First-principles data

[r2SCAN+rVV10 on rescaled r2SCAN geometries] Nb (Im-3m), N trapped at a vacancy, vacancies in equilibrium, under 1 bar each of NH3 and H2, if no compound forms (remark: not checked against measurements; beyond the dilute limit, so only a formal value): log10 of the solubility in N atoms per host atom (400 °C) = 0.1, log10 of the solubility in N atoms per host atom (800 °C) = 1.3
[RPBE on rescaled r2SCAN geometries] Zr (zirconium) (P63/mmc, no. 194), point defect N(i), in 1 bar NH3 + 1 bar H2, provided no compound precipitates (remark: the same calculation in r2SCAN missed its lab check on heats of solution; beyond the dilute limit, so only a formal value): log10 of the solubility in N atoms per host atom (100 °C) = 39.6, log10 of the solubility in N atoms per host atom (400 °C) = 22.6, log10 of the solubility in N atoms per host atom (800 °C) = 14.8